r²SCAN+rVV10 run on Cs2ReF6 (P-3m1) finished: maximum local magnetic moment = 1.47 μ_B, net magnetization = 0.00 T, magnetic energy difference ΔE = E_other − EFM (lowest-energy other order) = -1 meV per magnetic atom
r2SCAN run on TiCrH4 (R-3m) finished: maximum local magnetic moment = 2.48 μ_B, net magnetization = 0.00 T, spin polarization ratio at the Fermi energy (absolute value) = 0.0 %, magnetic energy difference ΔE = E_other − EFM (lowest-energy other order) = -56 meV per magnetic atom